Simulation summary

When hexagonal delafossite ScCuO$_2$ (+3% shear strain between [11-20] and [1-100]) is calculated with DFT (PBEsol), the strain energy is 2.578 meV/atom and the shear stress component is 2.194 GPa. When Cs2InH5 (space group P4/mmm) is calculated with r2SCAN+D3(BJ), the conduction-band effective mass is 0.42 m_e. When CuAgB$_2$Se$_4$ (space group I-4) is calculated with ωB97X, the calculated minimum direct energy gap is 7.042 eV. When Sn8TeS7 (space group Cm) is calculated with HSE06 hybrid DFT, the calculated band-gap energy is 1.0 eV.